At the PBEsol ΔSCF on r2SCAN+rVV10 geometries level, a surface Co atom (bonded to 9 Co, and to C and Ga of the adsorbate; 0.2 Å above the adsorbate-free surface's top heavy atom) beside intact adsorbed GaMe3 on adsorbate-free Co(0001) (at a coverage of 1.19/nm²) (remark: its lab check passed, but had no case like this; at best metastable, as a reacted form is lower; about the mean of a spin-split line) shows a ΔBE(Co 2p3/2) vs. the substrate peak of -0.17 eV.